Simulation summary

## Al_Zr–V_O pair at the 180° (100) DW in polar o-phase ZrO₂ (Pca2_1), with the tetragonal pattern reversed and the polar layers in register, charge +1, defect at (0, 0, 0) and (0.25, -0.25, 0.25) of the non-polar parent's cell, 3-fold O site, one defect per 51 Å² of wall, wall moving with oxygen crossing the cation plane
r2SCAN on r2SCAN+rVV10 geometries results
remark: not checked against measurements; the defect changes its form as the wall passes; a layer can be half reversed, so the wall's places are only nominal; uncorrected for its images' field, which can attract the wall
highest overall energy barrier for domain-wall motion past the defect in the easier direction: 1.115 eV
highest overall energy barrier for domain-wall motion past the defect in the harder direction: 1.337 eV

## transition structure for W(NH₂O)(OH)Cl₂ formation by gas-phase addition of NH₃ to WO₂Cl₂, singlet PES, step 2/2
ωB97X-D3(BJ) results
r_H–N (bond cleaved in the reaction): 1.29 angstrom
MBO of the H–N bond that breaks in the reaction: 0.50
separation of the hydrogen and oxygen atoms between which the reaction forms a bond: 1.20 angstrom
H–O Mayer BO (bond made in the reaction): 0.50
separation of the nitrogen and oxygen atoms between which the reaction forms a bond: 1.39 angstrom
N–O Mayer BO (bond made in the reaction): 1.02

## gas-phase reaction CHCCHCCCHCHO → CHCCHCCCHCO + H
r2SCAN-D4//PBE0-D3(BJ) results
remark: not checked against measurements
molar reaction enthalpy at 298 K: 292.2 kJ/mol

## Al(CH3)3 adsorbed on Al-terminated θ-CuAl2(001) precovered with 15.7 Al per nm², 1.46 nm² cell
rev-vdW-DF2 results
remark: this method missed its lab check on clean surfaces; the surface itself rearranges; an adsorbed state may be short-lived
adsorption energy (negative values indicate binding): -0.92 eV
adsorption energy penalty vs. the clean surface (positive = weaker binding): 0.07 eV

## gaseous SnH3(OSiMe3), name: trihydrido(trimethylsiloxo)tin
ωB97M-V//ωB97X-D3(BJ) results
remark: not checked against measurements
vertical IE: 9.75 eV
adiabatic IP: 8.86 eV
adiabatic electron affinity Eea: 0.14 eV
anion vertical electron detachment energy (VEDE): 1.93 eV

## antiparallel-stacked HfS₂ bilayer in the AbC AcB configuration, at 2 GPa vertical pressure, sites listed from the bottom up, capitals for anions
LDA results
remark: not checked against measurements
valence band edge referenced to the upper vacuum level: -6.317 eV
CBM energy referenced to the top-surface vacuum level: -5.445 eV

## Si(001)/Si₄O₅N₂ interface, Si dangling bond (backed by three Si, a centre of the Pb family) near the interface, 0.9 Å into the Si from interface 1, total charge 0, reaction: Si• + H2 → Si-H + H
HSE06 results
remark: one path at one site in one model; the released atom ends up bonded, not free; this method missed its lab check
energy at the top of the minimum-energy path relative to the unreacted neutral dangling bond and isolated H₂: 0.97 eV
EFS relative to neutral DB + H₂(g): 0.62 eV
energy of the separated products relative to the separated reactants: 1.34 eV

## gaseous GeMe(OMe)⁺, doublet, cation of: methoxo(methyl)germanium
ωB97X-D3(BJ) results
Ge partial atomic charge (Hirshfeld): 0.76 e
Hirshfeld charge of the methyl ligand: 0.19 e
net Hirshfeld charge on the methoxide ligand: 0.05 e
net Hirshfeld spin population at the Ge site: 0.57
methyl Hirshfeld spin population: 0.28
methoxido ligand spin population from Hirshfeld analysis: 0.16